Computed values

compound, system, functional, remark, result
amorphous In-Ga-O with In:Ga = 3:1, "In atom (bonded to 6 O at 2.07 to 2.39 Å), quenched sample no. 1, free of defects", r2SCAN, "such values missed their lab check, which had only other elements; a learned potential made the glass", quadrupole coupling constant C_Q of ¹¹⁵In -255 MHz; η_Q 0.65
non-crystalline In–Ga–Zn oxide with [In]:[Ga]:[Zn] = 2:3:1, "In atom (bonded to 6 O; 3.58 Å from the defect) at interstitial H (charge -1; as H on metal; nearest metals In at 1.8 Å, In at 2.1 Å, Ga at 2.9 Å, In at 3.0 Å and Ga at 3.4 Å)", LAK on r²SCAN geometries, "such values missed their lab check, which had only other elements; a learned potential made the glass; usually not the lowest form at this charge", quadrupole coupling constant C_Q of ¹¹⁵In -281 MHz
low-density a-InGaZnO4 (ρ = 5.53 g/cm³), "In atom (bonded to 5 O at 2.04 to 2.23 Å), quenched sample no. 8, free of defects", HSE06 on r²SCAN geometries, "such values missed their lab check, which had only other elements; a learned potential made the glass; the sign means little, as η is near 1", quadrupole coupling constant C_Q of ¹¹⁵In 262 MHz
non-crystalline In–Ga–Zn oxide with [In]:[Ga]:[Zn] = 10:1:1, "In atom (bonded to 6 O; 3.81 Å from the defect) at interstitial H (charge +1; as a hydroxyl; nearest metals In at 2.6 Å, In at 2.6 Å, Ga at 2.7 Å, In at 3.1 Å and Zn at 3.2 Å)", HSE06 on r²SCAN geometries, "such values missed their lab check, which had only other elements; a learned potential made the glass", quadrupole coupling constant C_Q of ¹¹⁵In 219 MHz
non-crystalline In–Ga–Zn oxide with [In]:[Ga]:[Zn] = 2:2:1, "In atom (bonded to 5 O at 2.05 to 2.25 Å), quenched sample no. 6, free of defects", r2SCAN, "such values missed their lab check, which had only other elements; a learned potential made the glass", quadrupole coupling constant C_Q of ¹¹⁵In 401 MHz; η_Q 0.77
non-crystalline In–Ga–Zn oxide with [In]:[Ga]:[Zn] = 2:1:1, "In atom (bonded to 6 O; 3.91 Å from the defect) at interstitial H (charge -1; as a hydroxyl; nearest metals Ga at 2.4 Å, Ga at 2.7 Å, In at 2.7 Å, Ga at 2.8 Å and Ga at 3.1 Å)", r2SCAN, "such values missed their lab check, which had only other elements; a learned potential made the glass; the structure isn't a minimum in HSE06; it may ionize in a larger cell; metals trap two of the electrons, and in HSE06 such forms are almost never as stable as charge +1", quadrupole coupling constant C_Q of ¹¹⁵In -159 MHz; η_Q 0.73
amorphous In-Ga-Zn oxide (In:Ga:Zn = 1:4:1), "In atom (bonded to 6 O at 2.10 to 2.31 Å), defect-free, quenched sample 2", LAK on r²SCAN geometries, "such values missed their lab check, which had only other elements; a learned potential made the glass; the sign means little, as η is near 1", quadrupole coupling constant C_Q of ¹¹⁵In 187 MHz
amorphous In-Ga-Zn oxide (In:Ga:Zn = 1:1:2), "In atom (bonded to 5 O; to 6 O without the defect; 3.69 Å from the defect) at interstitial H (charge -1; as a hydroxyl; nearest metals Zn at 2.5 Å, Zn at 2.6 Å, Ga at 2.9 Å, In at 3.4 Å and Ga at 3.5 Å)", r2SCAN, "such values missed their lab check, which had only other elements; a learned potential made the glass; metals trap two of the electrons, and in HSE06 such forms are almost never as stable as charge +1", quadrupole coupling constant C_Q of ¹¹⁵In -142 MHz; η_Q 0.67
amorphous In-Ga-Zn oxide (In:Ga:Zn = 3:1:2), "In atom (bonded to 6 O at 2.11 to 2.47 Å), defect-free, quenched sample 4", r²SCAN with semicore states, "such values missed their lab check, which had only other elements; a learned potential made the glass", quadrupole coupling constant C_Q of ¹¹⁵In 198 MHz
In2O3 (amorphous), "In atom (bonded to 5 O; 3.94 Å from the defect) at an O vacancy (charge +2; the missing O was bonded to 3 In; nearest metals In at 2.5 Å, In at 2.9 Å, In at 3.2 Å, In at 3.6 Å and In at 3.8 Å)", LAK on r²SCAN geometries, "such values missed their lab check, which had only other elements; a learned potential made the glass; includes a lasting rearrangement of the glass", quadrupole coupling constant C_Q of ¹¹⁵In 283 MHz
amorphous In-Ga-Zn oxide (In:Ga:Zn = 2:1:2), "In atom (bonded to 6 O; 2.67 Å from the defect) at interstitial H (charge +1; as a hydroxyl; nearest metals In at 2.6 Å, In at 2.7 Å, Zn at 2.7 Å, Zn at 2.8 Å and Zn at 3.0 Å)", LAK on r²SCAN geometries, "such values missed their lab check, which had only other elements; a learned potential made the glass", quadrupole coupling constant C_Q of ¹¹⁵In 143 MHz
amorphous In-Ga-Zn oxide (In:Ga:Zn = 5:1:6), "In atom (bonded to 6 O; 3.80 Å from the defect) at an O vacancy holding one H (charge -1; as H on metal; the missing O was bonded to 1 In, 1 Ga and 1 Zn; nearest metals In at 1.7 Å, In at 2.0 Å, In at 2.3 Å, Zn at 2.3 Å and Zn at 3.7 Å)", r2SCAN, "such values missed their lab check, which had only other elements; a learned potential made the glass; the structure isn't a minimum in HSE06; metals trap two of the electrons, and in HSE06 such forms are almost never as stable as charge +1; the sign means little, as η is near 1", quadrupole coupling constant C_Q of ¹¹⁵In 116 MHz; η_Q 0.98
amorphous In-Zn oxide (In:Zn = 1:1), "In atom (bonded to 5 O at 2.06 to 2.21 Å) (the higher in coupling of 2 such), defect-free, quenched sample 2", HSE06 on r²SCAN geometries, "such values missed their lab check, which had only other elements; a learned potential made the glass", quadrupole coupling constant C_Q of ¹¹⁵In 267 MHz
amorphous In-Ga-O with In:Ga = 2:1, "In atom (with a share of the trapped electrons; neighbours O at 2.19, 2.25, 2.27, 2.31 and 2.34 Å; nearest metal In at 2.97 Å; 4.12 Å from the defect) at interstitial H (charge -1; as a hydroxyl; nearest metals In at 2.4 Å, In at 2.6 Å, In at 2.7 Å, In at 2.8 Å and Ga at 3.1 Å)", LAK on r²SCAN geometries, "such values missed their lab check, which had only other elements; a learned potential made the glass; metals trap two of the electrons, and in HSE06 such forms are almost never as stable as charge +1; the sign means little, as η is near 1", quadrupole coupling constant C_Q of ¹¹⁵In 163 MHz; η_Q 0.93
amorphous In-Ga-Zn oxide (In:Ga:Zn = 1:3:2), "In atom (bonded to 5 O; 3.45 Å from the defect) at an O vacancy (charge +2; the missing O was bonded to 1 In and 2 Ga; nearest metals Ga at 2.2 Å, In at 2.6 Å, Ga at 3.0 Å, Zn at 3.4 Å and In at 3.5 Å)", r2SCAN, "such values missed their lab check, which had only other elements; a learned potential made the glass; includes a lasting rearrangement of the glass", quadrupole coupling constant C_Q of ¹¹⁵In 239 MHz; η_Q 0.77
non-crystalline In–Ga–Zn oxide with [In]:[Ga]:[Zn] = 4:2:3, "In atom (bonded to 5 O; to 6 O without the defect; 2.51 Å from the defect) at an O vacancy holding one H (charge +1; as H on metal; the missing O was bonded to 3 In; nearest metals In at 2.0 Å, In at 2.5 Å, Zn at 2.8 Å, In at 2.9 Å and In at 3.3 Å)", HSE06 on r²SCAN geometries, "such values missed their lab check, which had only other elements; a learned potential made the glass", quadrupole coupling constant C_Q of ¹¹⁵In 305 MHz